Calculations on ZrSSe/ZrS$_{2}$ heterobilayer (top/bottom) in AbC/AcB stacking, upper layer S-Zr-Se bottom to top (sites labeled bottom to top, uppercase for anions and lowercase for cations, strained to the same lattice parameter) with DFT-LDA (remark: not checked against measurements) yield a calculated band gap of 0.35 eV.
Calculations on a surface Cu atom (bonded to 8 Cu, and to O of the adsorbate; 0.1 Å above the adsorbate-free surface's top heavy atom) beside intact adsorbed H2O on bare Cu(100) (coverage 0.99 per nm²) with RPBE ΔSCF on r2SCAN+rVV10 geometries yield a core-level Cu 2p3/2 binding energy (from the Fermi level, calibrated to one measured line) of 932.33 eV and a core-level Cu 2p3/2 binding-energy shift (relative to the substrate's own line) of -0.48 eV.
With DD-PBE0 on HSE06 geometries, we obtain for Cu on Zn's site next to Na on Zn's site in wurtzite ZnO (space group P63mc) (charge 0, spin 1, about Cs symmetry, nucleus: Cu with 4 O at 1.84 to 1.93 Å, part of the defect and with the most spin) (remark: not checked against measurements) a quadrupole coupling eQVzz/h of ⁶³Cu of 51.8 MHz.
Calculations on Zn substituting for Ni at the Σ3 (111)[1-10] symmetric tilt grain boundary in CsCl-type NiAl (most stable site, one solute atom per 0.57 nm²) with r2SCAN meta-GGA yield a shortest Zn-Ni distance from the solute of 2.30 Å, a shortest Zn-Al distance from the solute of 2.49 Å, a Bader charge of the Zn solute of -1.05 e and a Voronoi volume of the Zn solute of 12.9 Å³.
With HSE06 on r2SCAN+rVV10 geometries, we obtain for polar orthorhombic ZrO$_{2}$ (space group 29) with cation-site Mg at 6.25% and compensating O vacancies on 3.12% of the O sublattice ((001)-oriented film at 0% epitaxial strain, biaxial, one Zr$_{30}$Mg$_{2}$O$_{62}$ special quasirandom structure, uniform switching in which polar layers become spacers and vice versa) (remark: not checked against measurements; the polar phase is strongly distorted) a switching barrier of 28.9 meV per formula unit.
With rev-vdW-DF2, we obtain for inward diffusion of N at the stepped Rh(211) surface (the most weakly bound atom of an adsorbed layer of 5.6 N atoms/nm² (4 per cell), with the others left on the surface, from its most stable site up to 2.15 Å deep to that 2.15 to 4.3 Å deep) (remark: not checked against measurements; not the effective barrier, as the route passes a lower minimum that would trap the atom) an energy of the saddle point relative to the starting site (without zero-point energy) of 1.97 eV.
With r2SCAN meta-GGA, we obtain for an O atom (bonded to 2 In, 1 Ga and 1 Zn; to 3 In and 1 Zn without the defect; 3.38 Å from the defect) at interstitial H (charge +1; as a hydroxyl; nearest metals Ga at 2.5 Å, In at 2.6 Å, Ga at 2.6 Å, In at 2.7 Å and In at 2.8 Å) in a-In–Ga–Zn–O with cation ratio In:Ga:Zn = 3:2:1 (remark: not checked against measurements; a learned potential made the glass; without the cell's charged background, about 0.2 eV higher per unit of positive charge; with the core hole its sign may differ) an initial-state O 1s binding-energy shift (relative to its element's mean in the defect-free film) of 0.07 eV and an initial-state O 1s binding-energy shift (relative to the same atom without the defect) of 0.26 eV.
Calculations on the reaction SiHCl3* → SiCl3* + H* on Ni-terminated δ-Ni2Si(100) (axes b < a < c) precovered with 22.9 Ni per nm² (1.05 nm² cell) with optB88-vdW//rev-vdW-DF2 (remark: the same calculation in rev-vdW-DF2 missed its lab check on clean surfaces' barriers; the saddle is mainly another motion than the bond's breaking) yield an energy of the transition state relative to the gas-phase reactant of -1.00 eV.
With rev-vdW-DF2, we obtain for the dissociation of adsorbed Al(acac) into Al* and acac* on Al/Ru-terminated RuAl(110) (acac: acetylacetonate) (remark: a much lower path may exist; DFT didn't follow the whole path) a Al-O distance in the transition state (breaking bond) of 2.69 Å, a magnitude of the transition state's imaginary frequency (rigid slab) of 65 cm-1, a net Bader charge on the adsorbate in the transition state of -0.70 e and a zero-point correction to the forward barrier of -0.11 eV.
Calculations on an O atom (neighbours Zn at 1.89 Å (which has 4 O), Zn at 2.01 Å (4 O), Zn at 2.02 Å (4 O), In at 2.31 Å (5 O); 3.3 Å from the defect) at an O vacancy (charge +2; the missing O was bonded to 2 In and 2 Zn; nearest metals In at 2.1 Å, Zn at 2.4 Å, In at 2.5 Å, Zn at 2.7 Å and Zn at 2.9 Å) in a-In–Ga–Zn–O with cation ratio In:Ga:Zn = 5:1:3 with HSE06 ΔSCF on r2SCAN geometries (remark: not checked against measurements; a learned potential made the glass; includes a lasting rearrangement of the glass; without the cell's charged background, about 0.2 eV higher per unit of positive charge) yield a core-level O 1s binding-energy shift (relative to its element's mean in the defect-free film) of -0.28 eV.
With r2SCAN meta-GGA, we obtain for GaAs (F-43m) with P on 6.25% of the As sites (1.4×10²¹ cm⁻³) (periodic array of neutral dopants, at the undoped r2SCAN lattice, no spin-orbit coupling) (remark: not checked against measurements) a band velocity relative to the undoped band's (corrected for the array's band folding, conduction band, at the level that one electron per dopant would reach) of 0.99, a spectral weight kept by the unfolded band (conduction band, at the level that one electron per dopant would reach) of 99 %, a share of the band on P (conduction band, at the level that one electron per dopant would reach) of 3.0 % and a share of the band on the replaced atom before doping (conduction band, at the level that one electron per dopant would reach) of 2.4 %.
With r2SCAN+rVV10//rev-vdW-DF2, we obtain for the reaction SiBr3N(CH3)2* → N(CH3)2* + SiBr3* on Si-terminated HfSi(210) (axes b < c < a) (remark: the same calculation in rev-vdW-DF2 missed its lab check; the path may rise further; a lower path, on which other bonds change too, may exist; only an estimate, as no saddle converged) an activation barrier from the adsorbed reactant of 0.47 eV and an energy of the transition state relative to the gas-phase reactant of -0.68 eV.
With rev-vdW-DF2, we obtain for SiH$_{3}$SiHSiH$_{3}$* on Si-terminated TiSi(210) (cell axes b < c < a) (remark: an adsorbate has partly split) a net Bader charge on the adsorbate of -1.02 e and a work function change on adsorption (one adsorbate per 0.97 nm²) of 0.23 eV.
With r2SCAN meta-GGA, we obtain for N on O's site with added H near the interface of amorphous HfO2 on amorphous InGaZn4O7 (0.5 Å into the amorphous InGaZn4O7 from interface 1) (remark: one site in one model; the defect moves or rebonds away from this site; the passivant doesn't stay bonded at the defect; includes a wider rearrangement of the stack; its depth differs with its charge; not checked against measurements) a binding energy (positive if bound) relative to a free H atom (charge +3 before and after) of 3.40 eV and a binding energy (positive if bound) relative to a free H atom (Fermi level at mid-gap of amorphous InGaZn4O7) of 3.40 eV.
Calculations on a Zn atom (bonded to 4 O; 3.70 Å from the defect) at interstitial H (charge +1; as a hydroxyl; nearest metals Zn at 2.3 Å, Zn at 2.3 Å, Zn at 2.5 Å, Zn at 2.6 Å and Zn at 2.6 Å) in a-GaZnO (Ga:Zn = 1:5) with r2SCAN meta-GGA (remark: not checked against measurements; a learned potential made the glass; without the cell's charged background, about 0.2 eV higher per unit of positive charge; with the core hole its sign may differ) yield an initial-state Zn 1s binding-energy shift (relative to its element's mean in the defect-free film) of 0.53 eV and an initial-state Zn 1s binding-energy shift (relative to the same atom without the defect) of -0.03 eV.
With DD-PBE0 on HSE06 geometries, we obtain for a $\mathrm{Ba_{Hf}}$-$\mathrm{W_{Hf}}$ pair in monoclinic HfO$_{2}$ (space group P2$_{1}$/c, No. 14) (charge +1, spin 1/2, about C1 symmetry, nucleus: Hf with 8 O at 2.02 to 2.88 Å, 2.17 Å from the atom with the most spin) (remark: a lower, rearranged state exists) a net spin on the atom (in its Voronoi cell) of -0.007 electrons.
With RPBE//r2SCAN+rVV10, we obtain for the etch step (*Ge)3Ge(CH3) + HF(g) → (*Ge)2GeF(CH3) + *GeH (HF breaking the Ge-Ge back bond) on Ge(111) with one H on each top Ge atom (in-plane supercell area: 1.25 nm2) (remark: r2SCAN+rVV10 missed its lab check on barriers) an activation barrier (from the adsorbed state) of 2.23 eV, a transition-state energy (relative to the separated reactants) of 2.22 eV and a reverse barrier of 1.25 eV.
Calculations on vacancy-mediated migration of Na in AlMo$_{3}$ (space group Pm-3n, No. 223) (substitutional on the Mo site, paired with V_Mo) with r2SCAN meta-GGA (remark: not checked against measurements; an upper bound; activation energies built on it missed their lab check) yield a migration barrier (along [010]) of 4.00 eV, a upper bound on the migration barrier (in all three dimensions) of 4.56 eV and a top of the highest hop in which the guest moves (above the lowest guest-vacancy pair) of 2.10 eV.
Calculations on the aqueous oxidation of the Si-Si bond of Si(OH)3-SiH2CH3 (a cluster model of carbon-doped silicon) by peracetic acid (3 more waters included explicitly, 1 mol dm⁻³ etchant, oxidation proceeds stepwise) with PBE0-D3(BJ)/SMD//B3LYP-D4 (remark: this method missed its lab check; the change with temperature is unreliable) yield a log10 of the Eyring rate per bond in s⁻¹ (80 °C, 1 mol/L of etchant) of 0.5.
Calculations on gaseous Se(tBu)2⁺ (doublet, cation of: bis(tert-butyl)selenium) with ωB97X-D3(BJ) yield a zero-point energy of 6.678 eV.
Calculations on a bilayer of MoSiGeN4 (N-Si-N-Mo-N-Ge-N from the bottom) in AbBcBbA CbBaBbC stacking (anion positions in capital letters, lowest atomic plane first) with rev-vdW-DF2 (remark: not checked against measurements) yield an energy relative to AbBcBbA BaAcAaB stacking of 38.93 meV per unit cell, an interlayer spacing between the facing atomic planes of 3.062 Å, an electrostatic potential step (vacuum above minus below) of -1036.9 mV, an interlayer shear mode of rigid layers of 9.1 cm-1 and an interlayer breathing mode of rigid layers of 27.2 cm-1.
Calculations on a $\mathrm{Si_{Al}}$-$\mathrm{O_{i}}$ pair in α-Al$_{2}$O$_{3}$ (charge +1, C1 symmetry, local vibrational mode: the 2nd highest of 2, shared by the defect's O and Si) with RPBE at r2SCAN's lattice (remark: its lab check passed, but had no case like this) yield a harmonic wavenumber of 921 cm-1.
Calculations on an interstitial Bi in p-OSG (SiCOH), CH3/Si = 2/3 (average of the lowest-energy sites of the cells) with HSE06 on r2SCAN geometries (remark: not checked against measurements; the glass is a bond-switching model) yield a transition level above valence band (+2/+1) of 1.48 eV, a transition level above valence band (+1/0) of 3.01 eV and a transition level above valence band (0/-1) of 5.68 eV.
With HSE06 on r2SCAN geometries, we obtain for an O atom (bonded to 1 In, 2 Ga and 1 Zn at 1.88 to 2.32 Å) in amorphous In-Ga-Zn oxide (In:Ga:Zn = 1:2:1) (defect-free, quenched sample 7) (remark: such values missed their lab check; a learned potential made the glass) a quadrupole coupling C_Q of ¹⁷O of 3.32 MHz.
Calculations on the $\mathrm{Co_{Hf}}$ defect in zircon-type HfSiO$_{4}$ (charge -2, spin 3/2, about Cs symmetry, nucleus: O with 1 Si at 1.61 Å, 1 Hf at 2.16 Å and 1 Co at 2.19 Å, 2.19 Å from the atom with the most spin) with PBEsol on HSE06 geometries yield an isotropic ¹⁷O hyperfine coupling a of -13.4 MHz, an axial ¹⁷O hyperfine coupling b (A∥ = a + 2b) of -2.00 MHz and a net spin on the atom (in its Voronoi cell) of 0.030 electrons.
Calculations on the intermediate along the hydrolytic pathway breaking the Si-O bond of Si(OSiH$_{3}$)(OH)$_{2}$-OSiH$_{3}$ (cluster model for SiO$_{2}$) by water in aqueous medium (1 further explicit water, in pure water, associative path; at this point: adduct) with ωB97M-V/SMD//B3LYP-D4 yield a Si-O Wiberg bond order (bond to the leaving group) of 0.30, an intrinsic atomic orbital charge on the central Si of 1.89 e and an intrinsic atomic orbital charge on the leaving O of -0.84 e.
Calculations on the reaction Mo((CH3)3CN)2Cl2* + H* → Mo((CH3)3CN)2Cl* + HCl* on Mo(110) precovered with 11.4 H per nm² (periodic surface cell of 1.75 square nanometres) with harmonic transition-state theory on rev-vdW-DF2 (remark: this method missed its lab check on clean surfaces' barriers; only an estimate, as no saddle converged; may be too fast, as any rise to the separated fragments isn't counted) yield a log10 of the forward rate constant in s⁻¹ (200 °C, per site at unit coverages) of -14.6, a log10 of the forward rate constant in s⁻¹ (300 °C, per site at unit coverages) of -9.5 and a log10 of the forward rate constant in s⁻¹ (400 °C, per site at unit coverages) of -5.9.
Calculations on a C atom (in C3H8O3V; bonded to H, O and 2 C) of the adsorbed product of the step O-VO(OiPr)2* + H2O → O-VO(OH)(OiPr)* + iPrOH (earlier: VO(OiPr)3 binds at O-H and loses OiPr as iPrOH) on α-cristobalite SiO2(101) with 4.9 single silanols per nm² (coverage 0.61 per nm²) with r2SCAN ΔSCF on r2SCAN+rVV10 geometries (remark: its lab check passed, but had no case like this; the product may have lower forms) yield a core-level C 1s binding energy (from the vacuum level of the adsorbate-free surface, calibrated to one measured line) of 292.18 eV.
Calculations on gaseous SiH2(nPr) (name: dihydrido(propyl)silicon) with binary-encounter-Bethe (BEB) theory on G0W0 levels//ωB97X-D3(BJ) (remark: not checked against measurements) yield an electron energy at the peak of the ionization cross section of 66 eV.
Calculations on N on B's site next to a vacancy of B in h-BN (space group P63/mmc) (at the measured lattice, charge +1, spin 1, about C2v symmetry, nucleus: B with 3 N at 1.43 to 1.46 Å, 2.37 Å from the atom with the most spin, mean of 2 alike) with r2SCAN on HSE06 geometries (remark: in a test radical the isotropic part was over 25% off the all-electron value) yield an isotropic ¹¹B hyperfine coupling a of 0.17 MHz and an axial ¹¹B hyperfine coupling b (A∥ = a + 2b) of 1.16 MHz.
With ωB97M-V/SMD//B3LYP-D4 with 12 explicit outer waters, we obtain for [Ag(C$_{5}$H$_{7}$O$_{2}$)(OH)]- (solvent: water) (linear, singlet, ligand bound by 1 C; ligand, in any protonation state: acetylacetonate) a total intrinsic atomic orbital charge on the outer waters of -0.38 e.
With r2SCAN+rVV10 with HSE06 band edges, we obtain for the $\mathrm{Cd_{Mo}}$ defect in α-MoTe$_{2}$ (remark: a charge may not be stable; a further charge may be stable) a highest stable charge of 2 e and a lowest stable charge of -2 e.